Simulation summary

Within HSE06, a thin film exposing the (100) face of YbCuSb2 (~13 Å thick, outermost Yb replaced by Lu) is found to have a D(E) averaged from about 0.2 eV below to about 0.2 eV above E_F of 0.318 states/eV per atom.
Sr2Zn3 in Cmce was studied in PBEsol, where its D(E) averaged from about 0.2 eV below to about 0.2 eV above E_F equals 0.631 states/eV per atom, its VRH shear modulus G equals 16.89 GPa, its Young's modulus E in the Hill approximation equals 43.83 GPa, its ν (Hill average) equals 0.297, its aggregate compressional wave velocity V_P equals 3.444 km/s and its v_t (polycrystal) equals 1.850 km/s.
Within HSE06, the (10-10) surface of trigonal NbTi2C3 in P-3m1, #164 (slab thickness = 8.0 Å) is found to have a D(E) averaged from about 0.2 eV below to about 0.2 eV above E_F of 0.197 states/eV per atom.
Within HSE06, the (110) surface of Zn2ZrGe2 in Cmcm (11.2 Å film) is found to have a D(E) averaged from about 0.2 eV below to about 0.2 eV above E_F of 0.321 states/eV per atom.
Within PBEsol+SOC, the (001) surface of CeSbTe in P4/nmm (9.0 Å film) is found to have a D(E) averaged from about 0.2 eV below to about 0.2 eV above E_F of 3.029 states/eV per atom, a largest local magnetic moment (spin contribution) of 0.536 μB and a largest single-atom μ_orb (magnitude) of 0.766 μB.
A thin film exposing the (11-20) face of Zr3C (~8 Å thick, outermost Zr replaced by Ta) was studied in vdW-DF3-opt2, where its D(E) averaged from about 0.2 eV below to about 0.2 eV above E_F equals 1.175 states/eV per atom.
The (10-10) surface of trigonal Ba2PdSn6 in P-3m1, #164 (slab thickness = 11.9 Å) was studied in HSE12s (remark: doubtful), where its D(E) averaged from about 0.2 eV below to about 0.2 eV above E_F equals 0.266 states/eV per atom.
Within PBEsol, the (010) surface of monoclinic Ta2W4Mo in Cm, #8 (slab thickness = 9.0 Å) is found to have a D(E) averaged from about 0.2 eV below to about 0.2 eV above E_F of 0.744 states/eV per atom.
The (101) surface of tetragonal Ti3Mo2Al in P4/mmm, #123 (slab thickness = 12.1 Å) was studied in HSE06, where its D(E) averaged from about 0.2 eV below to about 0.2 eV above E_F equals 0.701 states/eV per atom.
Within PBEsol, the (11-20) surface of rhombohedral Fe3Co3Ni in R3m, #160 (slab thickness = 6.2 Å) is found to have a D(E) averaged from about 0.2 eV below to about 0.2 eV above E_F of 1.034 states/eV per atom, a spin polarisation near the Fermi level of -70.18 % and a largest local magnetic moment (spin contribution) of 2.958 μB.
Within HSE06, the (110) surface of tetragonal Nb3Ru4Al in P4/mmm, #123 (slab thickness = 10.8 Å) is found to have a D(E) averaged from about 0.2 eV below to about 0.2 eV above E_F of 0.377 states/eV per atom.
Within r2SCAN, the (100) surface of tetragonal YScSb in P4/nmm, #129 (slab thickness = 4.3 Å) is found to have a D(E) averaged from about 0.2 eV below to about 0.2 eV above E_F of 1.444 states/eV per atom.